- atomic H coadsorbed with 7.5 preadsorbed O atoms per nm² on Rh(211), surface cell area 1.07 nm²: optB88-vdW//rev-vdW-DF2 (remark: the same calculation in rev-vdW-DF2 missed its lab check on clean surfaces) formation energy relative to H₂(g) -0.25 eV, adsorption energy difference from the bare surface (positive if weaker) 0.27 eV
- an interstitial N2 molecule in amorphous In-Ga-Zn oxide (In:Ga:Zn = 1:4:1), at a site beside a void where it rests at charge 0 as an N2 molecule, with N bonded to no metal, and N bonded to no metal, Fermi level at the conduction band minimum, against N2 gas: DD-PBE0 (remark: a learned potential made the glass; not checked against measurements; without dispersion; one site in one model) charged-state formation energy (q = 0) 1.91 eV
- CH₃CCH₃ on the (110) surface of tungsten: optB88-vdW//rev-vdW-DF2 (remark: the same calculation in rev-vdW-DF2 missed its lab check) formation energy (reference species: CH₄(g), H₂(g)) 1.66 eV
- N on O's site in amorphous In-Zn oxide (In:Zn = 2:1), at an O site originally bonded to In at 2.07 Å, In at 2.15 Å, In at 2.23 Å, In at 2.52 Å, Fermi level at the conduction band minimum, against ½N2 and ½O2: DD-PBE0 (remark: a learned potential made the glass; not checked against measurements, and a related check on crystals missed; a single hole may be bound too weakly; one site in one model) charged-state formation energy (q = 0) 4.65 eV